First-principles data

α-cristobalite SiO$_{2}$(101) with an F coverage of 4.9 nm⁻², reaction Si* + F* + Si(CH3)3(OCH3)(g) → Si(OCH3)* + SiF(CH3)3(g) at a top Si atom (originally bonded to 3 O and 1 F), 1.63 nm² surface cell
functional: ωB97M-V//r²SCAN+rVV10
remark: not checked against measurements
ΔE of ligand uptake: -0.29 eV

NiF$_{2}$(110), reaction Ni(CH3)* + F* + Al(CH3)3(g) → Ni(CH3)2* + AlF(CH3)2(g) at a top Ni atom (originally bonded to 5 F), 1.20 nm² surface cell
functional: rev-vdW-DF2//r²SCAN+rVV10
remark: not checked against measurements; includes a rearrangement of the surface
ΔE of ligand uptake: -1.09 eV

CoCl$_{2}$(10-14), reaction Co* + DME(g) → Co(DME)* (DME = 1,2-dimethoxyethane) at a top Co atom (originally bonded to 5 Cl), 1.49 nm² surface cell
functional: HSE06-D3(BJ)//r²SCAN+rVV10
remark: not checked against measurements
ΔE of ligand uptake: -0.95 eV

GaF$_{3}$(01-12), fivefold site, reaction GaI* + F* + HI(g) → GaI2* + HF(g) at a top Ga atom (originally bonded to 5 F), 2.01 nm² surface cell
functional: RPBE//r²SCAN+rVV10
remark: not checked against measurements; a state may be metastable
ΔE of ligand uptake: 0.56 eV

(100) surface of HfF$_{4}$ with one extra HfF$_{4}$ unit, reaction Hf(py)* + pyridine(g) → Hf(py)2* (py = pyridine) at the added Hf atom (originally bonded to 6 F), 1.52 nm² surface cell
functional: r²SCAN+rVV10
remark: not checked against measurements
ΔE of ligand uptake: -1.62 eV

bare bixbyite In2O3(111), reaction In(SCH3)2* + CH3SH(g) → In(SCH3)3* + H* (on O) at a top In atom (originally bonded to 5 O), 1.78 nm² cell
functional: HSE06-D3(BJ)//r²SCAN+rVV10
remark: not checked against measurements; a state may be metastable
ΔE of ligand uptake: -1.34 eV

alpha-AlF$_{3}$ (01-12) slab with one surplus AlF$_{3}$ formula unit on the surface, reaction Al* + F* + H(Me2amd)(g) → Al(Me2amd)* + HF(g) (Me2amd = N,N'-dimethylacetamidinate) at the added Al atom (originally bonded to 5 F), 1.92 nm² surface cell
functional: RPBE//r²SCAN+rVV10
remark: not checked against measurements; a state may be metastable
ΔE of ligand uptake: 0.72 eV

LiF(100), reaction Li(CO)* + CO(g) → Li(CO)2* at a top Li atom (originally bonded to 5 F), 1.18 nm² surface cell
functional: r²SCAN+rVV10
remark: not checked against measurements; a state may be metastable
ΔE of ligand uptake: 1.57 eV

CaF$_{2}$(111), reaction Ca(acac)* + F* + Sn(acac)2(g) → Ca(acac)2* + SnF(acac)(g) at a top Ca atom (originally bonded to 7 F), 1.52 nm² surface cell
functional: RPBE//r²SCAN+rVV10
remark: not checked against measurements; crowded by its periodic images
ΔE of ligand uptake: 0.76 eV

LaF$_{3}$(0001), reaction La* + F* + HI(g) → LaI* + HF(g) at a top La atom (originally bonded to 9 F), 1.33 nm² surface cell
functional: rev-vdW-DF2//r²SCAN+rVV10
remark: not checked against measurements
ΔE of ligand uptake: -0.05 eV

MgF$_{2}$(110), reaction Mg* + NH3(g) → Mg(NH3)* at a top Mg atom (originally bonded to 5 F), 1.58 nm² surface cell
functional: ωB97M-V//r²SCAN+rVV10
remark: not checked against measurements
ΔE of ligand uptake: -1.37 eV

HfF4(100), reaction Hf* + F* + Zn(C2H5)2(g) → Hf(C2H5)* + ZnF(C2H5)(g) at a top Hf atom (originally bonded to 6 F), 1.52 nm² cell
functional: ωB97M-V//r²SCAN+rVV10
remark: not checked against measurements
ΔE of ligand uptake: 0.88 eV

β-ZrF$_{4}$ (-111) surface, reaction Zr(CO)* + CO(g) → Zr(CO)2* at a top Zr atom (originally bonded to 6 F), 1.80 nm² surface cell
functional: ωB97M-V//r²SCAN+rVV10
remark: not checked against measurements; a state may be metastable
ΔE of ligand uptake: 0.04 eV

fluorine-passivated wurtzite ZnO(10-10) with 11.9 fluorine atoms per nm², reaction Zn* + pyridine(g) → Zn(py)* (py = pyridine) at a top Zn atom (originally bonded to 4 F and 1 O), 1.34 nm² surface cell
functional: ωB97M-V//r²SCAN+rVV10
remark: not checked against measurements; a state may be metastable; the surface is metastable, as it has a lower form
ΔE of ligand uptake: -1.31 eV

chlorinated (-111) facet of m-HfO$_{2}$ carrying 9.2 Cl per square nanometre, reaction Hf(NMe3)* + NMe3(g) → Hf(NMe3)2* at a top Hf atom (originally bonded to 4 O and 3 Cl), 1.31 nm² surface cell
functional: rev-vdW-DF2//r²SCAN+rVV10
remark: not checked against measurements; a state may be metastable; includes the strain of a crowded layer; may include a rearrangement of the surface
ΔE of ligand uptake: -0.57 eV

bare anatase TiO$_{2}$(101) surface, reaction Ti(hfac)2* + Hhfac(g) → Ti(hfac)3* + H* (on O) at a top Ti atom (originally bonded to 5 O), 1.55 nm² surface cell
functional: r²SCAN+rVV10
remark: not checked against measurements; a state may be metastable; crowded by its periodic images; the last uptake includes an O atom's return to its site
ΔE of ligand uptake: -1.18 eV